When hexagonal intermetallic Mg6AuBi2(10-10) surface [P-62m, no. 189] (thickness t = 6.6 Å) is calculated with SCAN+rVV10 (remark: doubtful), the average DOS within approximately ±0.2 eV of the Fermi level is 0.189 states/eV per atom. We ran HSE06 hybrid DFT on a (101) thin film of intermetallic Ag2Cu3 (roughly 8 Å in thickness, outermost Ag sites occupied by In) (remark: doubtful) and found that its average DOS within approximately ±0.2 eV of the Fermi level is 0.235 states/eV per atom. When the (001) surface plane of orthorhombic CeGaO3 (cerium gallium oxide) [Pnma, no. 62] (thickness t = 5.4 Å) is calculated with DFT (PBEsol), the average DOS within approximately ±0.2 eV of the Fermi level is 1.472 states/eV per atom, the spin polarization around the Fermi energy is 94.78 % and the maximum atom-resolved spin moment is 0.857 μB. We ran HSE06 hybrid DFT on monoclinic Sc6SiSe3S2(010) surface [C2/m, no. 12] (thickness t = 16.8 Å) and found that its average DOS within approximately ±0.2 eV of the Fermi level is 0.408 states/eV per atom. We ran DFT (PBEsol) on the (100) surface of Sn4PSe3 [I4/mmm] (14.5 Å film) and found that its average DOS within approximately ±0.2 eV of the Fermi level is 0.458 states/eV per atom. We ran r2SCAN+rVV10 on hexagonal intermetallic Mg3Rh2NiIn3 [P-62m, no. 189] (remark: doubtful: the k-mesh, or the interpolation on it, may be too coarse) and found that its average DOS within approximately ±0.2 eV of the Fermi level is 0.372 states/eV per atom. When tetragonal Rh2AgSi (rhodium silver silicide) [P4/mmm, no. 123] is calculated with r2SCAN meta-GGA, the average DOS within approximately ±0.2 eV of the Fermi level is 0.443 states/eV per atom and the average Fermi velocity is 5.446 10⁵ m/s. We ran HSE06 hybrid DFT on orthorhombic intermetallic TaPt2Ni(100) surface [Pmmn, no. 59] (thickness t = 11.0 Å) and found that its average DOS within approximately ±0.2 eV of the Fermi level is 0.303 states/eV per atom. When a (001) thin film of Ti2As (titanium arsenide) (~14 Å thick) is calculated with DFT (PBEsol), the average DOS within approximately ±0.2 eV of the Fermi level is 1.038 states/eV per atom. We ran DFT (PBEsol) on the (010) surface plane of monoclinic Ba2AuN2 (barium gold nitride) [C2/c, no. 15] (thickness t = 6.4 Å) and found that its average DOS within approximately ±0.2 eV of the Fermi level is 0.770 states/eV per atom. We ran HISS on the (100) surface plane of tetragonal YCo2Si2 (yttrium cobalt silicide) [I4/mmm, no. 139] (thickness t = 5.7 Å) (remark: doubtful) and found that its average DOS within approximately ±0.2 eV of the Fermi level is 0.435 states/eV per atom. When HfZr2TiN4 [P3m1] is calculated with MS1, the average DOS within approximately ±0.2 eV of the Fermi level is 0.282 states/eV per atom. We ran HSEsol on tetragonal intermetallic V8W(101) surface [I4/mmm, no. 139] (thickness t = 8.5 Å) and found that its average DOS within approximately ±0.2 eV of the Fermi level is 0.926 states/eV per atom. We ran DFT (PBEsol) on a (110) thin film of intermetallic MoCr (roughly 10 Å in thickness, outermost Cr sites occupied by Ti) and found that its average DOS within approximately ±0.2 eV of the Fermi level is 0.789 states/eV per atom. When the (110) surface of Ag4Zn [C2/m] (10.2 Å film) is calculated with AM05, the average DOS within approximately ±0.2 eV of the Fermi level is 0.311 states/eV per atom. When cubic intermetallic RhNi3(111) surface [Pm-3m, no. 221] (thickness t = 4.1 Å) is calculated with HSEsol (remark: doubtful: the run may have ended in a false, metastable or unconverged electronic or spin state), the average DOS within approximately ±0.2 eV of the Fermi level is 0.383 states/eV per atom, the spin polarization around the Fermi energy is -23.28 % and the maximum atom-resolved spin moment is 1.124 μB.